Simulation summary

Formula	Space group	Case	Method	Result	experiment
SnS2	Fd-3m	+2.25% biaxial strain in the (001) plane	HSE06@PBE	calculated energy band gap 1.91 eV	SnS2 (P-3m1): band gap 2.28 eV (single crystal, p-type, halogen-free vapor transport, 5% excess sulfur)
CoNO2Sr	P4/mmm	-	DFT (PBEsol)	a-axis length 3.991 angstrom; c 3.427 angstrom; density 5.857 g/cm³; mean distance to the closest neighbouring atom 2.010 angstrom	-